DFT results

According to DFT-PBE, SnSiO4 (space group C2) has a computed band gap of 2.56 eV.
At the PBEsol+D3(BJ) level, tetragonal SnCuO$_{2}$ (space group P4mm) shows a density of states within about 0.2 eV of the Fermi level of 0.432 states/eV per atom and a mean Fermi velocity of 3.196 10⁵ m/s.
At the DFT-PBE level, the (100) orthorhombic ordered In$_{0.8}$Ga$_{0.2}$P surface (space group Imm2) (d$_{slab}$ = 4.1 Å) shows an electron affinity of 3.45 eV.
According to DFT-r2SCAN, the (110) orthorhombic MoReS$_{2}$Te$_{2}$ surface (space group Imm2) (d$_{slab}$ = 15.1 Å) has a density of states within about 0.2 eV of the Fermi level of 0.281 states/eV per atom.
According to DFT-PBEsol, the (100) tetragonal ordered Mg$_{0.8}$Cd$_{0.2}$S surface (space group I$\bar{4}$m2) (d$_{slab}$ = 4.0 Å) has a surface energy of 0.51 J/m².
According to DFT-r2SCAN, the (010) monoclinic TiMoPt$_{2}$Ni$_{2}$ surface (space group Cm) (d$_{slab}$ = 6.8 Å) has a density of states within about 0.2 eV of the Fermi level of 0.997 states/eV per atom.
According to DFT (LDA), Au substituting for Hg in CsCl-type LiHg (space group Pm-3m) (1 in 16) has a density of states within about 0.4 eV of the Fermi level of 0.306 states/eV per atom.
According to DFT-PBEsol, a neutral native Cu interstitial (Cu$_\text{i}$) in chalcopyrite CGSe (vs. pure elements, 32 atoms/cell) (remark: doubtful: it includes the strain energy of another functional's geometry) has a defect formation energy of 2.11 eV.